Simulation summary

Calculations on Li at the Cu position in Al-Cu compound AlCu (P-6m2) (1 in 18) with r²SCAN (remark: doubtful) yield a N(E) within ~0.4 eV of EF of 0.208 states/eV per atom. With PBEsol, we obtain for the indium gallium sulfide InGaS3 (R3c) (remark: without LO-TO splitting) a highest Γ-point phonon frequency of 351 cm^-1. With PBE, we obtain for Cu6SbAsSe8 (Amm2) a formation enthalpy of -0.08 eV per atom. Calculations on the (11-20) surface of In2PSb (R-3m) (4.0 Å film) with MACE-MPA-0 (machine-learned potential) yield a specific surface energy of 0.30 J/m². Calculations on the hafnium zirconium vanadium telluride HfZrVTe6 (Cm) with r²SCAN yield a magnetic moment per atom of 0.20 Bohr magnetons per atom. Calculations on the (010) surface of TlVO3 (Pbcm) (21.9 Å film) with PBEsol yield a VBM depth below vacuum of 6.94 eV. Calculations on a (110)-oriented surface of rutile ZnF2 (P4_2/mnm) (10.2 Å film) with PBE yield a VBM depth below vacuum of 8.14 eV. With PBE, we obtain for a neutral native C interstitial in niobium carbide NbC (F-43m) (32-atom cell) a maximum host-atom displacement Δr_max of 0.301 angstrom. With PBEsol, we obtain for a neutral vacant P site in ordered AlP0.5Sb0.5 (P-4m2) (32-atom cell, from the pure elements) (remark: doubtful: it includes the strain energy of another functional's geometry) a formation energy E_f of 3.69 eV. Calculations on Sn substituting for Al (site 2 of 2) in InGaAl2O6 (R3) (1 in 8) with PBE yield a lattice constant a of 5.151 angstrom, a lattice parameter c of 13.68 angstrom, a doped-site bond distance d_avg, averaged over the 6 nearest neighbours of 2.132 angstrom and a ΔV_atom/V_atom of 3.506 %. With MACE-MPA-0 (machine-learned potential), we obtain for the tungsten molybdenum nitride WMoN (I-4m2) a volume of 12.2 Å³/atom. Calculations on Te substituting for As (next to 4 Ga) in Ga2AlPAs2 (P3m1) (1 in 8) with PBEsol yield a calculated width of the largest electronic gap close to EF of 0.571 eV and a calculated gap between the highest occupied and lowest unoccupied levels of 0.000 eV. Calculations on ordered In0.2Ga0.6Al0.2As (Imm2) with PET-MAD-S 1.6 (machine-learned potential) (remark: without LO-TO splitting) yield a highest Γ-point phonon frequency of 375 cm^-1. Calculations on a (001)-oriented surface of Na4OBr2 (I4/mmm) (14.5 Å film) with PBE yield an electron affinity of 1.81 eV. Calculations on a (11-20)-oriented surface of cadmium tin telluride CdSnTe2 (R-3m) (4.4 Å film) with optB86b-vdW yield an electron affinity of 4.25 eV. With PBE, we obtain for Al3Ga3As2P4 (Cm) (remark: doubtful: it includes the strain energy of another functional's geometry) a formation enthalpy of -0.48 eV per atom.